Calculated properties

| Crystal | Case | Method | Remark | Result |
|---|---|---|---|---|
| the reaction SiI2OCH(CH2N(CH3)2)(CH3)* → dmap* + SiI2* on Ni/Si-terminated NiSi(111) | dmap: 1-dimethylamino-2-propoxide | harmonic transition-state theory on r2SCAN+rVV10//rev-vdW-DF2 | the same calculation in rev-vdW-DF2 missed its lab check on barriers; the surface itself rearranges; a bond is so stretched that an adsorbate may be little more than its pieces | log10 of the backward rate constant in s⁻¹ (300 °C, per site at unit coverages) 1.5 |
| gallium zinc oxide (amorphous, 5 Ga per 1 Zn) | Zn atom (bonded to 4 O; 2.94 Å from the defect) at interstitial H (charge -1; as H on metal; nearest metals Ga at 1.7 Å, Ga at 2.0 Å, Ga at 2.5 Å, Zn at 2.9 Å and Ga at 3.1 Å) | LAK on r2SCAN geometries | such values missed their lab check; a learned potential made the glass; usually not the lowest form at this charge | quadrupole coupling C_Q of ⁶⁷Zn -23.8 MHz |